{"formula": "bare Ag(111) surface", "case": "ordered monolayer of the thiol C11H22S (R-SH → RS* + ½ H2, R = undec-10-enyl), molecular coverage 4.63 nm⁻², 1 per periodic cell", "xc": "BEEF-vdW on rev-vdW-DF2 geometries", "remark": "not checked against measurements", "bare-surface work function Φ_0 [eV]": 4.65}